{"compound": "La2CoO5", "space_group": "Pnma", "method": "DFT-HSE06", "calculated band gap [eV]": 0.13}